Calculated properties

[HSE06] Cs2CuTaSe4 [Fddd], temperature: 300: lattice thermal conductivity along c at 300 K by the Boltzmann equation in HSE06 = 0.20 W/(m K)
[Boltzmann equation in r2SCAN] zinc-blende beryllium telluride, temperature: 300: mean lattice thermal conductivity at 300 K by the Boltzmann equation in r2SCAN = 77.35 W/(m K), lattice thermal conductivity in r2SCAN at 300 K in the worst direction = 77.3 W/(m K), ratio of the best direction's lattice thermal conductivity to the worst's at 300 K by the Boltzmann equation in r2SCAN = 1.00, mean width of the phonons, as a share of their frequency, at 300 K by the Boltzmann equation in r2SCAN = 0.23 %, share of the lattice thermal conductivity that is tunnelling between modes at 300 K by the Boltzmann equation in r2SCAN = 0.23 %
[r2SCAN] CdZnSbAs [Pca2_1]: lattice thermal conductivity in its best direction at 300 K by the Boltzmann equation in r2SCAN = 1.25 W/(m K)
[HSE06] Y3AlPo6 [Cmc2_1]: computed band gap = 1.37 eV
[Boltzmann equation in PET-OMat, on a structure that the potential relaxed and DFT didn't] CuVO2 [R-3m], temperature: 300: share of the lattice thermal conductivity that is tunnelling between modes at 300 K by the Boltzmann equation in a learned potential = 1.06 %, share of the heat-carrying phonons' scattering that is by four-phonon collisions at 300 K by the Boltzmann equation in a learned potential = 18.5 %, free path beyond which half of the heat is carried at 300 K by the Boltzmann equation in a learned potential = 19.4 nm, lattice thermal conductivity along a at 300 K by the Boltzmann equation in a learned potential = 14.07 W/(m K), lattice thermal conductivity along b at 300 K by the Boltzmann equation in a learned potential = 14.07 W/(m K), lattice thermal conductivity along c at 300 K by the Boltzmann equation in a learned potential = 24.70 W/(m K)
[r2SCAN+rVV10] Ca2CdBi2 [Pm]: density = 6.61 g/cm³, energy above competing phases = 16 meV/atom, cohesive energy = 2.96 eV/atom
[r2SCAN] Tl2NiMnO6 [P21/c], (11-2) surface: ionization potential = 5.81 eV
[Boltzmann equation in PET-MAD, on a structure that the potential relaxed and DFT didn't] CaLu2O4 [Fd-3m], temperature: 300: share of the lattice thermal conductivity that is tunnelling between modes at 300 K by the Boltzmann equation in a learned potential = 3.45 %, share of the heat-carrying phonons' scattering that is by four-phonon collisions at 300 K by the Boltzmann equation in a learned potential = 4.4 %, free path beyond which half of the heat is carried at 300 K by the Boltzmann equation in a learned potential = 149.6 nm, lattice thermal conductivity along a at 300 K by the Boltzmann equation in a learned potential = 13.34 W/(m K), lattice thermal conductivity along b at 300 K by the Boltzmann equation in a learned potential = 13.34 W/(m K), lattice thermal conductivity along c at 300 K by the Boltzmann equation in a learned potential = 13.34 W/(m K)
[r2SCAN] Na6Be3(BO3)4 [R3c]: formation energy = -2.45 eV/atom
[r2SCAN] Os2IrB6 [Pmmn]: density = 12.73 g/cm³, energy above competing phases = 36 meV/atom, cohesive energy = 6.90 eV/atom, states at Fermi level = 0.30 per eV per atom
[G0W0@PBEsol] AgMnSe2 [P3m1]: lifetime of electrons at 2 eV by G0W0 from PBEsol = 2.2 fs, inelastic mean free path of electrons at 2 eV by G0W0 from PBEsol = 0.6 nm, inelastic mean free path of electrons at 5 eV by G0W0 from PBEsol = 1.4 nm, lifetime of holes at 2 eV by G0W0 from PBEsol = 4.1 fs, inelastic mean free path of holes at 2 eV by G0W0 from PBEsol = 1.1 nm, ratio of majority to minority electrons' paths at 2 eV by G0W0 from PBEsol = 18.8
[r2SCAN, from the elastic constants] CsRb5BaSi8O20 [Pm]: longitudinal sound speed of a polycrystal = 4.35 km/s, shear sound speed of a polycrystal = 2.39 km/s, Debye temperature from the elastic constants = 300 K